- CrIn3O6 in No. 148: r2SCAN+U crystallographic density Dx 6.68 g/cm³, energy above the convex hull of competing phases 13 meV per atom